Computed values

Q: What does DFT-PBEsol give for Ti4C5 (I4/m) (on the lattice of Ti4O5) (remark: without LO-TO splitting)?
A: The top optical phonon is 708 cm-1.

Task: estimate the DFT-PBEsol result for NiAuCu2 (R3m).
Answer: volume 13 Å³/atom